DFT results

substitutional F at a site 2.2 Å below the Nb(110) surface, F does not stay on-site when relaxed; rev-vdW-DF2 (remark: this method missed its lab check on pure metals); substitution energy of F for Nb (F referenced to gas-phase HF minus ½ H₂, Nb to solid Nb): 2.02 eV; energy of the impurity at this site relative to the same kind of site 4.6 Å deep (negative means more stable here): 0.22 eV
monoclinic InGaZnO₄ in P2/m, #10, Al at the Ga position complexed with a Zn-site vacancy, Ga and Zn ordered in rows, charge -1, spin 1/2, about C1 symmetry, nucleus: O with 3 In at 2.09 to 2.10 Å, 3.07 Å from the atom with the most spin; HSE06 (remark: this charge is never the stable one); a_iso(¹⁷O): -8.56 MHz; oxygen-17 anisotropic hyperfine constant b, defined by A∥ = a + 2b: -5.90 MHz; ¹⁷O NQCC: 3.49 MHz; asymmetry of the EFG tensor: 0.17; Voronoi atomic spin population ρ: 0.033 electrons; atomic s spin population ρs (PAW sphere): 0.001 electrons
α-quartz SiO2(0001) with 9.7 geminal silanols per nm², Hf atom (in Cl3Hf; bonded to 3 Cl, and to 2 O of the surface) of the adsorbed product of the step O-H* + HfCl4 → O-HfCl3* + HCl, coverage 0.70 per nm²; HSE06 ΔSCF on r2SCAN+rVV10 geometries (remark: its lab check passed, but had no case like this; its calibration, in a metal, may not carry over; the product may have lower forms; less sure for a transition metal in a compound); BE(Hf 4f7/2) relative to E_vac of the surface prior to adsorption (single-line experimental calibration): 23.14 eV
m-HfO₂(010) between two Mo(110) contacts (5.6 extra O/nm²), O atom (bonded to 4 Hf at 2.12 to 2.40 Å; 2.2 Å from the defect's centre; 4.0 Å into the monoclinic HfO2(010) from the electrode's outer plane) at an O vacancy (1.9 Å into the monoclinic HfO2(010) from the electrode's outer plane) in a stack; LAK ΔSCF on r2SCAN geometries (remark: atoms' shifts narrowly missed their lab check; one small model of the interface); O 1s CLS vs. the same atom with the defect absent: 0.13 eV
diamond cubic Si in Fd-3m, C on Si's site next to N on Si's site, charge 0, spin 1/2, about C3v symmetry, nucleus: Si with 4 Si at 2.35 to 2.36 Å, 4.03 Å from the atom with the most spin, mean of 3 alike; HSE06 (remark: sensitive to the k-mesh; the isotropic part lacks core polarization); ²⁹Si isotropic hyperfine coupling constant: 4.93 MHz; axial spin-dipolar term b of the ²⁹Si A-tensor (A∥ = a_iso + 2b): -0.45 MHz
dissociation of adsorbed SiBrI into SiI* and Br* on Si-terminated NbSi₂(10-12); harmonic transition-state theory on optB88-vdW//rev-vdW-DF2 (remark: the same calculation in rev-vdW-DF2 missed its lab check on barriers); log10 of the forward rate constant in s⁻¹ at 200 °C: 10.9; log10 of the forward rate constant in s⁻¹ at 300 °C: 11.1; log10 of the forward rate constant in s⁻¹ at 400 °C: 11.3
aqueous cleavage of the As-O bond of As(OH)2-OAs(OH)2 (a cluster model of the native oxide of a III-V compound of As) by acid hydrolysis with H3O⁺, associative pathway, 3 additional explicit waters, etchant concentration 1 mol/L; PBE0-D3(BJ)/SMD//B3LYP-D4 (remark: this method missed its lab check; in ωB97M-V/SMD it lies below a neighboring minimum, so is no barrier from that side; probably too high, as the hydronium must stay beside the bond); Gibbs free energy of the first transition state (As-O bond formation) relative to the separated reactants at 25 °C: 59.0 kJ mol⁻¹; Gibbs free energy ΔG at 25 °C of the second transition state, in which the As–O bond breaks and H is transferred, referenced to infinitely separated reactants: 51.4 kJ mol⁻¹
one F atom replacing one O atom in amorphous In-Ga-Zn oxide (In:Ga:Zn atomic ratio 2:3:1), O site with bonds of 1.91 Å to Ga, 1.95 and 1.98 Å to Zn and 2.20 Å to In before substitution; HISS (remark: a learned potential made the glass; not checked against measurements; one site in one model; the ion has left its site, so it's more like an interstitial near a neutral vacancy; a lower form of another sort isn't counted); transition level ε(+1/-1) measured down from the CBM: 0.15 eV